crystal & space group & case & lab value & functional & remark & result \\
\hline
Zn5S2Se2Te & I-4m2 & Al substituting for Zn (next to 4 S), 10% Al & - & r²SCAN & - & cell length a 4.061 Å; c-axis lattice parameter 27.54 Å; average distance from the dopant site to its 4 nearest neighbors 2.301 Å; per-atom volume change ΔV/V$_{0}$ 1.055 % \\
MnFe2Co & P4mm & (110) surface, 3.9 Å film & - & MEAM (force field) & - & specific surface energy 1.93 J m⁻² \\
MoNi & P4/mmm & (101) surface, 8.6 Å film & - & vdW-DF-cx & - & density of electronic states g(E) within roughly 0.2 eV on either side of the Fermi level 1.001 states/eV per atom \\
CuIn2Al3O8 & P1 & Hg substituting for In (site 2 of 2), 1 in 4 & - & HSE06+D3(BJ) & - & total magnetization of the cell 1.022 μ_B; maximum atom-resolved spin moment 0.458 μ_B \\
BaSr4O5 & Immm & - & - & GGA-PBE & doubtful & hole effective mass (harmonic mean over directions) 0.874 m0 \\
MgZn4S5 & R3m & - & - & r²SCAN & - & atomic volume 20.2 Å³ per atom \\
Co4NiSi10 & C2/m & neutral Ni interstitial, 45-atom cell, from the pure elements & - & DFT-LDA & - & defect formation energy -0.22 eV \\
P & Cmce & neutral P vacancy, 48-atom cell & - & r²SCAN & - & density of electronic states g(E) within roughly 0.4 eV on either side of the Fermi level 0.094 states/eV per atom \\
HfSnSi$_{2}$O$_{8}$ & Cmm2 & neutral vacancy on the O sublattice ($\mathrm{V_{O}}$) (site 3 of 4), 24-atom supercell & - & GGA-PBE & - & maximum atomic displacement in the host lattice 0.655 Å \\
MoSeTe & - & sheet & - & HSE06@PBE & doubtful & calculated largest gap near E$_{F}$ 0.518 eV; calculated energy gap between occupied and unoccupied states 0.518 eV \\
GaAlS$_{3}$ (gallium aluminum sulfide) & C2/m & (100) surface, 22.7 Å thick layer & - & HSE06@PBE & - & calculated band gap 1.85 eV \\
fcc nickel (111) surface & - & 4.1 Å thick layer & Ni (Fm-3m): mean surface energy = 1.9 J/m² (solid-vapour, near melting point) & LDA (VWN) & doubtful: it includes the strain energy of another functional's geometry & specific surface energy 2.48 J m⁻² \\
yttrium niobate (001) surface & P2/c & 7.9 Å thick layer & - & GGA-PBE & - & ionization potential 7.30 eV \\
PtPdSi$_{2}$ (platinum palladium silicide) & Pmc2$_{1}$ & Sn substitutional on Si ($\mathrm{Sn_{Si}}$) (next to 2 Pd, 4 Pt and 2 Si), +2.4% biaxial strain in the (010) plane (indexed on the ordered cell), 12.5% Sn doping & - & rSCAN & - & density of electronic states g(E) within roughly 0.4 eV on either side of the Fermi level 0.254 states/eV per atom \\
InAl4Sb5 & R3m & (11-20) surface, 4.4 Å film & - & DFT-LDA & - & CBM depth below vacuum 3.90 eV \\
orthorhombic platinum silicide (001) surface & - & 6.0 Å thick layer & - & r²SCAN & doubtful: it includes the strain energy of another functional's geometry & specific surface energy 1.57 J m⁻² \\
Li2AgSn & Fm-3m & - & - & GGA-PBEsol & doubtful & density of electronic states g(E) within roughly 0.4 eV on either side of the Fermi level 0.275 states/eV per atom \\
VMnCrAlO6 & R3 & - & - & HSEsol & - & net magnetic moment μ 0.90 μB per atom \\
YSc$_{3}$O$_{6}$ (yttrium scandium oxide) & R3 & - & - & SevenNet-0 (machine-learned potential) & - & atomic volume 13.0 Å³ per atom \\
NaSbSeTe & Pmn2$_{1}$ & neutral vacancy on the Na sublattice ($\mathrm{V_{Na}}$), relative to the pure elements, supercell of 32 atoms & - & PET-OMAD-S+D3(BJ) (machine-learned potential) & - & defect formation energy 2.81 eV \\
Ti$_{2}$S$_{2}$Se & P$\bar{3}$m1 & ultrathin sheet, number of layers: 1 & - & DFT-LDA & doubtful & density of electronic states g(E) within roughly 0.2 eV on either side of the Fermi level 0.694 states/eV per atom \\
Ti$_{2}$SiGe$_{3}$ (100) surface & C2 & 4.3 Å thick layer & - & MACE-MPA-0 (machine-learned potential) & - & specific surface energy 1.18 J m⁻² \\
fluorite-type PtGa$_{2}$ & - & Zn substitutional on Ga ($\mathrm{Zn_{Ga}}$), 1 out of 16 & - & vdW-DF-cx & doubtful: it includes the strain energy of another functional's geometry & substitution energy 0.27 eV \\
Sc5AlN6 & P2/m & neutral Sc vacancy (site 2 of 3), 24-atom cell & - & r²SCAN & doubtful: the moment doesn't fit the electron count, so bands are partly filled on this k-mesh & total magnetization of the cell 1.929 μ_B; maximum atom-resolved spin moment 0.441 μ_B \\
Ge5Sn3 & P3m1 & In substituting for Sn (site 3 of 3), 8.33% In & - & GGA-PBE & - & calculated energy gap between occupied and unoccupied states 0.000 eV \\
WMoSe$_{4}$ (tungsten molybdenum selenide) & Pmma & ultrathin sheet, 3-layer stack & - & r²SCAN & - & CBM depth below vacuum 4.02 eV \\
intermetallic Mn$_{2}$ZnAl (110) surface & P4/mmm & 3.8 Å thick layer & - & GGA-PBEsol & - & mean NN distance 2.563 Å; vertical distance between the film's topmost and bottommost nuclei 2.136 Å; minimum interatomic distance 2.558 Å \\
AlBN2 & Imm2 & - & - & HSE & - & calculated band gap 3.52 eV \\
wurtzite zinc oxide & - & neutral native O interstitial ($\mathrm{O_{i}}$), in the zinc-rich limit, using a cell of 36 atoms & - & MACE-MPA-0+D3(BJ) (machine-learned potential) & - & defect formation energy 4.84 eV \\
intermetallic NaScHgCd (110) surface & P4mm & 9.8 Å thick layer & - & revPBE & doubtful: it includes the strain energy of another functional's geometry & specific surface energy 0.80 J m⁻² \\
intermetallic TiMoCo (010) surface & Ima2 & 11.7 Å thick layer & - & r²SCAN & - & vacuum work function 3.61 eV \\
Si$_{3}$C (100) surface & Pmn2$_{1}$ & 10.0 Å thick layer & - & r²SCAN & doubtful: it includes the strain energy of another functional's geometry & specific surface energy 1.27 J m⁻² \\